{"compound": "rocksalt ZnTe", "space_group": "Fm-3m", "method": "LDA", "density of states within about 0.4 eV of the Fermi level [states/eV per atom]": 0.447}
{"compound": "Ni2TeSe6", "space_group": "P-31m", "method": "LDA", "density of states within about 0.4 eV of the Fermi level [states/eV per atom]": 0.550}
{"compound": "SrCaTi2O6", "space_group": "P4/mmm", "system": "2 + 2 superlattice", "method": "HSE", "density [g/cm³]": 4.569, "mean distance to the nearest neighbour [Å]": 2.089, "lattice constant a [Å]": 3.872, "lattice constant c [Å]": 15.49, "mean distance from Sr to its 12 nearest neighbours [Å]": 2.753, "mean distance from Ca to its 12 nearest neighbours [Å]": 2.723}
{"compound": "Pd1 Pt1 V6", "space_group": "Pm-3", "system": "superlattice with 1/1 periodicity", "method": "PET-OMAD-S (machine-learned potential)", "volume [Å³/atom]": 13.4}
{"compound": "As2 C1 Cs1 K1", "space_group": "Cm", "system": "superlattice with 1/1 periodicity", "method": "AM05", "remark": "doubtful: it includes the strain energy of another functional's geometry", "energy of formation [eV/atom]": 0.07}
{"compound": "ordered Hf1.5Zr1.5N", "space_group": "R-3", "system": "superlattice with 2/2 periodicity", "method": "SevenNet-l3i5 (machine-learned potential)", "bulk modulus [GPa]": 135}
{"compound": "C1 Cr1 V2", "space_group": "Cmcm", "method": "SevenNet-0 (machine-learned potential)", "remark": "doubtful: it relaxed to a cell whose proportions differ from the given one's by over 8%", "energy of formation [eV/atom]": -0.36}
{"compound": "S2 Si1", "system": "two-dimensional crystal, bilayer, 180° twist, S on top of S", "method": "HSE06+D3", "lattice constant a [Å]": 3.257, "mean distance to the nearest neighbour [Å]": 2.289, "height between the outermost atoms [Å]": 9.053, "spacing of the two layers' centres [Å]": 6.444}